DFT results

With r2SCAN, we obtain for interstitial Cl (Cl(i)) in ruthenium monosilicide (Pm-3m) (under 1 bar each of HCl and H2, if no compound forms) (remark: not checked against measurements; the small cell strains the interstitial, raising its energy) a log10 of the chlorine solubility (atoms per host atom) at 100 °C of -137.9, a log10 of the chlorine solubility (atoms per host atom) at 400 °C of -78.7 and a log10 of the chlorine solubility (atoms per host atom) at 800 °C of -51.1. With rev-vdW-DF2, we obtain for MoCl3 adsorbed on Si-terminated hexagonal MoSi2(10-11) (remark: this method missed its lab check; the surface itself rearranges; some starts fell apart, so it may be short-lived) a binding energy to the surface (negative if bound) of -3.82 eV and an E_f [reference phases: Mo(s), HCl(g), H2(g)] of -2.73 eV. Calculations on the Zn + Sb system (two neutral atoms in free space) (lowest electronic state found, relative to the separate atoms) with scalar-relativistic MP2 (remark: not checked against measurements) yield a pair potential V(r) at r = 1.4 Å of 27.46 eV, a pair potential V(r) at r = 1.5 Å of 17.86 eV, a pair potential V(r) at r = 1.6 Å of 11.57 eV, a pair potential V(r) at r = 1.8 Å of 4.690 eV, a pair potential V(r) at r = 2 Å of 1.796 eV and a pair potential V(r) at r = 2.2 Å of 0.918 eV. Calculations on the Na + Pt system (two neutral atoms in free space) (lowest electronic state found) with scalar-relativistic r²SCAN yield an E(next) − E(lowest) for the electron configurations found at R = 2.2 Å of 0.25 eV. Calculations on the fifth transition state in the aqueous cleavage of the Si-O bond of SiF3-OSi(NH2)3 (a cluster model of silicon oxynitride) by HF2⁻ (3 further explicit waters, etchant at 1 mol/L, associative path; at this point: Si-F forms) with ωB97M-V/SMD//B3LYP-D4 yield a Wiberg index of the scissile Si–O bond to the leaving group of 0.64, a charge of the central Si in Knizia's intrinsic atomic orbital scheme of 2.02 e, an intrinsic atomic orbital (IAO) charge of the departing oxygen of -1.02 e and a Wiberg bond index of the forming Si–F bond of 0.08. Calculations on the reaction Ru(MeCp)2* → Ru(MeCp)* + (MeCp)* on Ru(0001) with optB88-vdW//rev-vdW-DF2 (remark: the same calculation in rev-vdW-DF2 missed its lab check; the saddle is mainly another motion than the bond's breaking) yield a forward activation barrier from the adsorbed reactant of 1.27 eV and a transition-state energy relative to the gas-phase reactant of 0.00 eV. With r2SCAN, we obtain for Ba:HfO2 in the antipolar Pbca phase, 3.12 cation% Ba, with compensating V_O on 1.56% of O sites (clamped to the polar phase's (111) plane at -2% biaxial strain, in its own lowest orientation, one quasi-random Hf31BaO63 cell) (remark: not checked against measurements) an energy relative to the polar o-phase (Pca2_1) film of -29.1 meV per formula unit. Calculations on wurtzite GaN containing 41.7 at.% lanthanum relative to total cations (stress-free, one quasi-random Ga28La20N48 cell, single domain) with HSE06 (remark: the same calculation in r2SCAN+rVV10 missed its lab check; uncertain, as one strain is very soft) yield a 33 component of the piezoelectric strain tensor d of 18.9 pm/V, a 31 component of the piezoelectric strain tensor d of -10.6 pm/V and a 15 component of the piezoelectric strain tensor d of -14.7 pm/V. With HSE06 on r²SCAN geometries, we obtain for a Ga atom (bonded to 4 O; 3.19 Å from the defect) at an O vacancy (charge +2; the missing O was bonded to 2 In and 1 Ga; nearest metals In at 2.4 Å, Ga at 2.5 Å, In at 2.6 Å, Ga at 3.2 Å and In at 3.4 Å) in low-density a-InGaZnO4 (ρ = 5.24 g/cm³) (remark: such values missed their lab check; a learned potential made the glass) a quadrupole interaction constant C_Q of the ⁷¹Ga nucleus of -23.4 MHz. Calculations on a defect pair of an O-on-N substitution and a C-on-N substitution (O(N)–C(N)) in β-trisilicon tetranitride (P6_3/m) (charge 0, on the N site with 3 Si at 1.73 to 1.74 Å and the N site with 3 Si at 1.73 Å, atom: C with 3 Si at 1.71 to 1.76 Å, part of the defect) with r²SCAN ΔSCF (remark: such values missed their lab check) yield a C 1s core-level binding energy shift relative to substitutional C on the Si site in charge state 0 of -8.15 eV, an initial-state contribution to the C 1s core-level shift relative to substitutional C on the Si site in charge state 0 of -7.93 eV and a final-state relaxation contribution to the C 1s BE shift (reference: C on the Si sublattice at charge 0) of -0.22 eV. Calculations on the Mn + Co system (two neutral atoms in free space) (lowest electronic state found, relative to the separate atoms) with scalar-relativistic LDA (remark: not checked against measurements) yield a pair potential V(r) at r = 0.6 Å of 558.7 eV, a pair potential V(r) at r = 0.7 Å of 301.0 eV, a pair potential V(r) at r = 0.8 Å of 170.7 eV, a pair potential V(r) at r = 0.9 Å of 97.81 eV, a pair potential V(r) at r = 1 Å of 54.78 eV and a pair potential V(r) at r = 1.1 Å of 29.54 eV. With r²SCAN ΔSCF on r²SCAN+rVV10 geometries, we obtain for a surface Al atom (bonded to 6 Ru and 3 Al, and to C and Mo of the adsorbate; level with the adsorbate-free surface's top heavy atom; one of 2 alike) beside intact adsorbed Mo(CO)6 on bare, unpassivated (110) RuAl (coverage 1.00 per nm²) (remark: its lab check passed, but had no case like this; its calibration, in a metal, may not carry over; at best metastable, as a reacted form is lower) an Al 2p3/2 core-level binding energy relative to EF (calibrated against one experimental peak) of 72.13 eV. With a collision-limit estimate on PBE0-D3(BJ), we obtain for the gas-phase reaction [InCl2(OtBu)]2 → 2 InCl2(OtBu) (remark: not checked against measurements) an upper-bound log10 k(p→∞) at 200 °C, with k in s⁻¹ of -6.8, an upper-bound log10 k(p→∞) at 300 °C, with k in s⁻¹ of -2.0 and an upper-bound log10 k(p→∞) at 400 °C, with k in s⁻¹ of 1.4. Calculations on the band of the As-H stretch of AsH bonded to As and two Ga (4 modes per cell) on GaAs(100)-(2×2), ending in As dimers with one H each (1.3 nm² cell) with rev-vdW-DF2 (remark: not checked against measurements) yield an infrared intensity per cell for polarization perpendicular to the surface of 42 km/mol. With PBEsol + dilute-defect thermodynamics, we obtain for Al on Re's site in Re2Al (I4/mmm) (remark: not checked against measurements) an effective defect formation energy in the stoichiometric compound at low temperature of 1.39 eV. With RPBE//rev-vdW-DF2, we obtain for CH3CHCHC adsorbed on Si-terminated HfSi(210) (axes b < c < a) (remark: the same calculation in rev-vdW-DF2 missed its lab check) a formation energy relative to CH4(g) and H2(g) of 4.59 eV. With r²SCAN-D4/SMD//B3LYP-D4, we obtain for the cleavage of the Si–N bond of the silicon nitride cluster model Si(NH2)3-NH2 by H2SO4 in aqueous solution (3 further explicit waters, etchant at 1 mol/L, its parts already together, associative path) (remark: this method missed its lab check; the change with temperature is unreliable; ωB97M-V's Si-N barriers are far below those from measured etch rates) a log10 of the reaction rate per bond in 1/s from the Eyring equation at 80 °C with the preassociated etchant complex at 1 M of 6.8 and a log10 of the reaction rate per bond in 1/s from the Eyring equation at 160 °C with the preassociated etchant complex at 1 M of 8.3. With PBE0-D3(BJ)//ωB97X-D3(BJ), we obtain for the gas-phase dissociative electron attachment e⁻ + SiF2(NHtBu) → SiF2⁻ + NHtBu (remark: not checked against measurements) a thermochemical threshold at 0 K of 1.98 eV. Calculations on a C atom (bonded to 3 H and C; one of 2 alike) of intact adsorbed 3-hexyne on bare, unpassivated (100) TiN (coverage 0.86 per nm²) with PBEsol ΔSCF on r²SCAN+rVV10 geometries (remark: not checked against measurements; a bond of the surface opens; the hole is probably overscreened in this small cell) yield a core-level C 1s binding-energy shift (relative to C bonded to 3 H and C in gaseous hexyne, after adding the adsorbate-free surface's work function) of -2.12 eV. Calculations on the reaction Pt(CH3)2(CO)2(g) + 2 SiH3Cl(g) → PtSi(s) + SiCl2(g) + 2 CO(g) + 3 H2(g) + 2 CH3(g) with CCSD(T) with measured sublimation enthalpies and rev-vdW-DF2's formation energy of the solid yield a reaction enthalpy at 298 K of 2.99 eV. Calculations on the gas-phase reaction InCl2(OSiMe3) → InCl2 + OSiMe3 with PBE0-D3(BJ) (remark: not checked against measurements) yield a BDE at 298 K of 340.4 kJ mol⁻¹ and an entropy of reaction at 298 K and 1 bar of 183 J/(mol K). With r2SCAN, we obtain for the Σ11 (332)[1-10] symmetric tilt grain boundary in diamond-cubic Si (remark: from thin grains and few k-points, so it can be tenths of an eV off; may depend on the cell's size) an EHO − E_VBM(bulk) of -0.06 eV and a lowest empty level referenced to the bulk CBM of -0.03 eV. Calculations on a threefold-coordinated Ge atom with one dangling bond and three O neighbours, near the interface between GeO2 and Ge(001) (3.7 Å into the amorphous GeO2 from interface 2, total charge 0, reaction: Ge• + NH3 → Ge-NH2 + H) with r2SCAN (remark: one path at one site in one model; the bonds that change differ from those named; an end point may not be fully relaxed; the end is hardly a minimum; the products have a lower arrangement; not checked against measurements) yield a final-state energy relative to the isolated neutral dangling bond and gas-phase NH3 of 1.18 eV. Calculations on the reaction O-H* + Ru(tmm)(CO)3 → O-Ru(CO)3(tmm·H)* (Ru(tmm)(CO)3 = tricarbonyl(trimethylenemethane)ruthenium) at a full inhibitor layer of acetic acid (bound by AcOH + OH* → C2H3O2* + H2O; 5.4 per nm²), less one molecule per cell, on amorphous Al2O3 with 7.2 OH/nm² (1.11 nm² cell, gas at 10 Pa) with transition-state theory on rev-vdW-DF2//r²SCAN+rVV10 (remark: not checked against measurements; one patch of a glass that a learned potential made; the product can fall back, so it assumes a further step that takes 1 s; the reference layer relaxed to a lower form; the slab has a lower form; with estimated vibrations) yield a log10 of the site-normalized net reaction rate in s⁻¹ at 150 °C, with competing channels neglected of -28.9, a log10 of the site-normalized net reaction rate in s⁻¹ at 250 °C, with competing channels neglected of -26.1 and a log10 of the site-normalized net reaction rate in s⁻¹ at 350 °C, with competing channels neglected of -24.2. With harmonic transition-state theory on r²SCAN+rVV10//rev-vdW-DF2, we obtain for the reaction AlHI2* → AlHI* + I* on Mo(110) (remark: the same calculation in rev-vdW-DF2 missed its lab check on barriers; a bond is so stretched that an adsorbate may be little more than its pieces) a log10 of the forward rate constant in s⁻¹ at 200 °C of 10.0, a log10 of the forward rate constant in s⁻¹ at 300 °C of 10.4 and a log10 of the forward rate constant in s⁻¹ at 400 °C of 10.7. Calculations on cobalt disilicide (Fm-3m) (fluorite-type structure, in biaxial tension in (111), equal strains in the plane, free along its normal) with r2SCAN yield a mean in-plane true stress σ∥ (biaxial ε = 0.8%) of 2.87 GPa, a mean in-plane true stress σ∥ (biaxial ε = 2%) of 7.06 GPa and a mean in-plane true stress σ∥ (biaxial ε = 4%) of 13.5 GPa. Calculations on a S-on-Si substitution (S(Si)) in nickel monosilicide (Pnma) with r²SCAN + defect scattering theory (remark: not checked against measurements) yield an isotropic average of the dilute-limit defect resistivity per at.% of 15.7 μΩ cm per at.%, a specific residual resistivity along the a axis (dilute limit) of 14.0 μΩ cm per at.%, a specific residual resistivity along the b axis (dilute limit) of 15.0 μΩ cm per at.% and a Δρ0,c per at.% in the dilute limit of 18.0 μΩ cm per at.%. Calculations on the reaction Hf(NMe2)4 → Hf(NMe2)3* + NMe2* (Hf(NMe2)4 = tetrakis(dimethylamido)hafnium) at a full inhibitor layer of methoxytrimethylsilane (bound by SiMe3(OMe) → SiC4H11O* + ½ H2; 2.7 per nm²) on bare W(110) slab (1.48 nm² cell) with rev-vdW-DF2//r²SCAN+rVV10 (remark: not checked against measurements; the inhibitors move aside, over an unknown barrier) yield an energy of the transition state with respect to the separated reactants of 1.82 eV, an energy barrier with respect to the adsorbed state of 2.33 eV, an inhibitor-induced shift in transition-state energy (inhibited minus uninhibited surface, each at its best site) of 4.82 eV and an energy change of reaction from isolated reactants to adsorbed products of 0.49 eV. With transition-state theory on HSE06-D3(BJ)//r²SCAN+rVV10, we obtain for the reaction O-[C3H9Si]* + InMe3 → O-InMe2* + [C3H9Si]Me (InMe3 = trimethylindium) at a full inhibitor layer of (dimethylamino)trimethylsilane (bound by SiMe3(NMe2) + H* → SiC3H9* + C2H7N; 2.8 per nm²), less one molecule per cell, on amorphous SiO2 with 4.1 OH/nm² (1.45 nm² cell, gas at 10 Pa) (remark: not checked against measurements; one patch of a glass that a learned potential made; the slab has a lower form; with estimated vibrations) a log10 of the site-normalized net reaction rate in s⁻¹ at 150 °C, with competing channels neglected of -21.6, a log10 of the site-normalized net reaction rate in s⁻¹ at 250 °C, with competing channels neglected of -17.8 and a log10 of the site-normalized net reaction rate in s⁻¹ at 350 °C, with competing channels neglected of -15.3. With RPBE//r²SCAN+rVV10, we obtain for the etch step *GaCl + *N + HF(g) + H2O(g) → *GaCl-F + *N-H + H2O(g) (HF splitting its H-F bond over GaCl and N, with H2O as the proton's relay) on GaN(0001), with three Cl for every four top Ga atoms (at a site where one N atom starts bonded to Ga at 1.93, Ga at 1.94, Ga at 1.95, Ga at 1.98 Å, 1.05 nm² cell) (remark: not checked against measurements; a higher saddle may lie on the way; other bonds change too; the polar slab has an unscreened field; the product isn't quite the equation's; the saddle covers only a later part of the step; the saddle covers only part of the step) a backward barrier from the adsorbed product state of 1.01 eV. With r2SCAN, we obtain for an O atom (bonded to 1 In and 2 Ga; 3.44 Å from the defect) at interstitial H (charge -1; as H on metal; nearest metals In at 1.9 Å, In at 1.9 Å, Zn at 3.5 Å, Zn at 3.5 Å and In at 3.6 Å) in non-crystalline In–Ga–Zn oxide with [In]:[Ga]:[Zn] = 4:2:3 (remark: such values missed their lab check; a learned potential made the glass; usually not the lowest form at this charge; includes a lasting rearrangement of the glass) a ¹⁷O C_Q of 4.90 MHz and an electric-field-gradient (EFG) asymmetry η of 0.70. Calculations on the ligand transfer F* + Si(CH3)4 → CH3* + SiF(CH3)3, which hands CH3 to a top Ga atom (originally bonded to 5 F) on GaF3(01-12) at its fivefold site (2.01 nm² cell) with RPBE//r²SCAN+rVV10 (remark: r2SCAN+rVV10 missed its lab check on barriers) yield a reaction barrier with respect to the adsorbed reactant of 0.79 eV, an ETS − E_separated reactants of 0.87 eV, a backward barrier from the adsorbed product state of 1.07 eV and an overall activation barrier including product desorption (maximum energy increase from any state to a subsequent one) of 0.87 eV.